Computed values

| crystal | space group | method | volume [Å³/atom] |
|---|---|---|---|
| Pb5Sr3O8 | Cm | r²SCAN+rVV10 | 17.8 |